{"formula": "hydroxylated monoclinic HfO2(-111), with 2.3 terminal OH and 2.3 bridging OH per nm²", "case": "tricarbonyl(trimethylenemethane)ruthenium adsorbed on a full inhibitor layer of (dimethylamino)trimethylsilane (bound by SiMe3(NMe2) + H* → SiC3H9* + C2H7N; 3.1 per nm²), 1.31 nm² cell", "xc": "r2SCAN+rVV10", "closest H···H contact between the adsorbed molecule and the inhibitor layer [Å]": 2.19, "precursor Ru height above the top non-hydrogen atom of the undisturbed layer [Å]": 3.0, "net charge of the adsorbed molecule by Bader charge analysis [e]": -0.01}